Simulation summary

Formula & Case & Method & Remark & Result \\
\hline
(2×1) Si₀.₅Ge₀.₅(100) with one hydrogen atom chemisorbed on each atom of the surface dimers & etch step (*Si)Ge(OH)3 + H2O(g) + H2O(g) → *SiH + Ge(OH)4(g) + H2O(g) (H2O breaking the last Ge-Si back bond, with a second H2O as the proton's relay; once the site has reacted with 2 H2O), scission of the 2.40 Å bond at the Ge with starting bonds Ge-O 1.78, 1.79, 1.80 Å and Ge-Si 2.40 Å, in-plane cell area 1.22 nm² & r2SCAN+rVV10 & its k-points omit Γ, so the gap may be too wide; one random arrangement of the alloy & calculated electronic band gap of the thin slab prior to the step, with surface states included 1.82 eV \\
single-silanol-terminated (101) surface of α-cristobalite SiO₂ with a hydroxyl density of 4.9 nm⁻² & etch step (*O)SiF3 + HF(g) + MeOH(g) → *OH + CH3OH(g) + SiF4(g) (HF breaking the last Si-O back bond, with MeOH as the proton's relay; once the site has reacted with 2 HF), cell area 1.63 nm² & HSE06-D3(BJ)//r2SCAN+rVV10 & - & calculated electronic band gap of the thin slab prior to the step, with surface states included 7.73 eV; highest occupied level of the slab relative to the vacuum level before reaction -9.20 eV; pre-reaction lowest unoccupied energy level of the slab with respect to vacuum -1.47 eV; calculated HOMO–LUMO gap of the thin slab after the step (including surface states, any gaseous product removed) 7.48 eV; E_HOMO of the reacted slab (E_vac = 0, any gas product removed) -8.85 eV; E_LUMO − E_vac of the slab (after the step, any gaseous product desorbed) -1.37 eV \\
bare β-Si3N4(0001) & reaction Ti(NMe2)3* → Ti(NMe2)2* + NMe2* (further dissociation; following Ti(NMe2)4 → Ti(NMe2)3* + NMe2*; the grafted Ti is bonded to three N of the surface), cell area 1.50 nm² & HSE06-D3(BJ)//r2SCAN+rVV10 & the initial surface has a lower form & calculated thin-slab band gap with surface states for the starting surface 2.17 eV; highest occupied level of the slab relative to the vacuum level before the reaction -4.81 eV; lowest unoccupied energy level of the starting slab with respect to vacuum -2.64 eV \\
H-terminated Si(110) (one H per surface Si atom) & etch step (*Si)(*SiH)2SiF + HF(g) + NH3(g) → (*SiH)2SiF2 + *SiH + NH3(g) (HF breaking the Si-Si back bond, with NH3 as the proton's relay), cell area 1.25 nm² & HSE06-D3(BJ)//r2SCAN+rVV10 & its k-points omit Γ, so the gap may be too wide & calculated electronic band gap of the thin slab prior to the step, with surface states included 2.51 eV; highest occupied level of the slab relative to the vacuum level before reaction -5.69 eV; pre-reaction lowest unoccupied energy level of the slab with respect to vacuum -3.18 eV; calculated HOMO–LUMO gap of the thin slab after the step (including surface states, any gaseous product removed) 2.55 eV; E_HOMO of the reacted slab (E_vac = 0, any gas product removed) -5.94 eV; E_LUMO − E_vac of the slab (after the step, any gaseous product desorbed) -3.39 eV \\
hydroxylated α-Al2O3(0001), with 15.3 bridging OH per nm² & reaction O-H* + Al(iBu)3 → O-Al(iBu)2* + isobutane (first ligand exchange), 1.37 nm² cell & HSE06-D3(BJ)//r2SCAN+rVV10 & - & calculated thin-slab band gap with surface states for the starting surface 5.65 eV; highest occupied level of the slab relative to the vacuum level before the reaction -6.32 eV; lowest unoccupied energy level of the starting slab with respect to vacuum -0.67 eV; calculated thin-slab band gap including surface states at the transition state 4.75 eV; calculated HOMO–LUMO gap of the thin slab after reaction (including surface states, any gaseous by-product removed) 5.06 eV; post-reaction HOMO level of the slab relative to E_vac (any gaseous by-product removed) -6.09 eV \\
H-terminated Ge(111) (one H per surface Ge atom) & etch step (*Ge)GeF3 + F2(g) → *GeF + GeF4(g) (F2 breaking the last Ge-Ge back bond; once the site has reacted with 2 HF), cell area 1.25 nm² & r2SCAN+rVV10 & its k-points omit Γ, so the gap may be too wide; may include the relief of strain in an etched pit & calculated HOMO–LUMO gap of the thin slab after the step (including surface states, any gaseous product removed) 1.60 eV \\
hydroxylated m-HfO₂(001) surface with 7.6 nm⁻² of bridging OH & reaction O-H* + O-SiCl3* → (O)2SiCl2* + HCl (later ligand exchange; following O-H* + SiCl4 → O-SiCl3* + HCl; the grafted Si is bonded to two O and one OH of the surface), cell area 1.06 nm² & r2SCAN+rVV10 & - & calculated thin-slab band gap with surface states for the starting surface 3.98 eV; calculated HOMO–LUMO gap of the thin slab after reaction (including surface states, any gaseous by-product removed) 4.54 eV \\